Simulation summary

Cu3AsS4 (space group P-43m)
functional: r²SCAN
calculated E_g: 0.08 eV
measured: Cu3AsS4 (phase not stated): band gap = 1.24 eV (298 K)